* Cr2FeP3 [Pnma, No. 62]: DFT-PBEsol ρ_calc 6.12 g/cm^3, energy above the convex hull of competing phases 24 meV/atom, density of states at the Fermi level 0.78 per eV per atom